Computed values

Compound  Symmetry  System  Method  Remark  Result
Ga vacancy near the SiO$_2$/GaN(1$\bar{1}$00) interface  -  6.3 Å inside the GaN layer from interface no. 1, 4-fold N coordination  DFT-HSE06  one site in one model; the defect moves or rebonds away from this site; this method missed its lab check  isotropic HFCC (14N) of the atom with the largest spin population, charge state +2 67.1 MHz
hydroxylated (0001) surface of α-Al$_2$O$_3$ with a bridging OH density of 15.3 nm⁻²  -  reaction O-H* + SbCl3 → O-SbCl2* + HCl (first ligand exchange), cell cross-section 1.37 nm² parallel to the surface  HSE06-D3(BJ)//r2SCAN+rVV10  not checked against measurements  precursor-state adsorption energy before reaction (negative = bound) -1.17 eV; reaction energy from separated reactants to separated products -0.39 eV; energy change from the separated reactants to the separated products, at the energetically preferred site found -0.67 eV; product-complex energy relative to the separated reactants (products adsorbed, not yet desorbed) -0.83 eV; energy cost of desorbing the gaseous product from the surface 0.44 eV
wurtzite-structure GaN containing 8.33 at.% lithium and 16.7 at.% titanium relative to total cations  -  zero external stress, random alloy modelled by one Ga$_{36}$Ti$_8$Li$_4$N$_{48}$ SQS  DFT-HSE06  not checked against measurements  a-axis length 3.212 Å; lattice parameter c 5.155 Å
single Fe adatom on a WS$_2$ monolayer  -  -  transition-state theory on PBEsol with r2SCAN+rVV10's prefactor  the same calculation in r2SCAN+rVV10 missed its lab check on barriers  jump rate per path along the easiest diffusion direction at 25 °C 9.8e-05 s⁻¹; jump rate per path along the easiest diffusion direction at 100 °C 0.24 s⁻¹; jump rate per path along the easiest diffusion direction at 250 °C 1700 s⁻¹; jump rate per path along the easiest diffusion direction at 400 °C 240000 s⁻¹
SiCl$_2$OH adsorbate on Si-terminated Mo$_3$Si(110) bearing 11.8 O atoms nm⁻²  -  1.35 nm² of surface per periodic cell  rev-vdW-DF2  the surface itself rearranges; the layer rearranges into a lower form than its reference  q$_{ads}$ (Bader) -0.23 e; Δφ on adsorption -0.36 eV; highest adsorbate normal-mode frequency (harmonic approximation) 3711 cm-1
dipalladium silicide  P$\bar{6}$2m, No. 189  point defect Re$_\text{Si}$, lowest of the nonequivalent sites, elemental-reference or zero-vacancy-energy bounds for the rich limits, equilibrium with other compounds disregarded  RPBE on r2SCAN geometries  not checked against measurements  Re impurity formation energy in the Pd-rich limit, referenced to bulk Re 2.07 eV; Re impurity formation energy in the Si-rich limit, referenced to bulk Re 4.06 eV
freestanding Hf$_{0.5}$Zr$_{0.5}$O$_2$ membrane with (111) faces and 6 cation layers, derived from the monoclinic P21/c polymorph  -  Hf and Zr in alternate planes, bare, doped with 1 La for Hf and 1 interstitial H per 49 Å² cell, dopants in the second cation layer  one-shot HSE06 on r2SCAN+rVV10 orbitals and geometries  not checked against measurements  doping reaction energy (reactants: H$_2$O and hexagonal La$_2$O$_3$, by-product: monoclinic HfO$_2$) -0.088 eV per La
gaseous Ge(OH)(iPr-amd)  -  name: (N,N'-diisopropylacetamidinato)(hydroxo)germanium  binary-encounter-Bethe (BEB) theory on G0W0 levels//ωB97X-D3(BJ)  not checked against measurements  total cross section for ionization by electron impact at 70 eV 32.6 Å²; total cross section for ionization by electron impact at 100 eV 31.7 Å²; total cross section for ionization by electron impact at 200 eV 25.1 Å²; total cross section for ionization by electron impact at 500 eV 14.7 Å²; total cross section for ionization by electron impact at 1000 eV 8.89 Å²